DFT results

[PBE+D3(BJ)] BiTeCl (P63mc), sheet, 2 layers (remark: doubtful): electron affinity χ = 3.93 eV
[PBE] WRuO4 (Cmmm), (100) surface, 10.2 Å film: E_vac − E_F = 5.55 eV